{"formula": "one adsorbed gold atom on a dimerized Si(100)-(2×1) surface whose dimer atoms each carry a single hydrogen atom", "xc": "HSE06//r2SCAN+rVV10", "remark": "the same calculation in r2SCAN+rVV10 missed its lab check on barriers; it has partly or wholly broken a bond of the surface", "hopping diffusion barrier in the second easiest direction [eV]": 1.216}